[HSE] LiScTe2 (space group P3m1, no. 156): volume = 28.3 Å³/atom
[HSE] InAl4P5 (space group R3m), at 3 GPa: volume = 20.8 Å³/atom